With DFT (r2SCAN), we obtain for triclinic MnFe4Ga [P-1] an E_form of the lowest-energy stoichiometric antisite pair of -0.02 eV.
Calculations on tetragonal La3Si2 [P4/mbm] (elements: metals) with DFT (r2SCAN) yield an E_form of the lowest-energy stoichiometric antisite pair of 2.46 eV.
With DFT (r2SCAN), we obtain for LaInN2 [R-3m] (elements: metals) an E_form of the lowest-energy stoichiometric antisite pair of 0.87 eV.
With DFT (r2SCAN), we obtain for cubic TaMnRu2 [Fm-3m] (elements: metals) an E_form of the lowest-energy stoichiometric antisite pair of 0.05 eV.
With DFT (r2SCAN), we obtain for orthorhombic Hf3Co2Si3 [Cmcm] an E_form of the lowest-energy stoichiometric antisite pair of 1.98 eV.
Calculations on rhombohedral LiMgScTeO6 [R3] with DFT (r2SCAN) yield an E_form of the lowest-energy stoichiometric antisite pair of -0.04 eV.
Calculations on B2 CoAl [Pm-3m] (elements: metals) with DFT (r2SCAN) yield an E_form of the lowest-energy stoichiometric antisite pair of 2.98 eV.
Calculations on AcCo2Al9 [P6/mmm] (elements: metals) with DFT (r2SCAN) yield an E_form of the lowest-energy stoichiometric antisite pair of 3.43 eV.
With DFT (r2SCAN), we obtain for orthorhombic TiMnP [Pnma] (elements: metals) an E_form of the lowest-energy stoichiometric antisite pair of 1.91 eV.
Calculations on orthorhombic CsCu2VSe4 [Ama2] (elements: metals) with DFT (r2SCAN) yield an E_form of the lowest-energy stoichiometric antisite pair of 2.23 eV.
Calculations on trigonal Dy7As3Se6 [P-31m] (elements: metals) with DFT (r2SCAN) (remark: another defect is cheaper) yield an E_form of the lowest-energy stoichiometric antisite pair of 10.87 eV.
Calculations on monoclinic Ga2AlP3 [Cc] (elements: metals) with DFT (r2SCAN) yield an E_form of the lowest-energy stoichiometric antisite pair of -0.01 eV.
With r²SCAN+rVV10, we obtain for rhombohedral AgIrS2 [R-3m] (elements: metals) an E_form of the lowest-energy stoichiometric antisite pair of 3.68 eV.
Calculations on hexagonal LaCo2Al9 [P6/mmm] (elements: metals) with DFT (r2SCAN) (remark: another defect is cheaper) yield an E_form of the lowest-energy stoichiometric antisite pair of 3.41 eV.
With DFT (r2SCAN), we obtain for tetragonal BaAl4 [I4/mmm] (elements: metals) (remark: another defect is cheaper) an E_form of the lowest-energy stoichiometric antisite pair of 4.18 eV.
Calculations on hexagonal Sr3InN3 [P63/m] (elements: metals) with DFT (r2SCAN) yield an E_form of the lowest-energy stoichiometric antisite pair of 3.03 eV.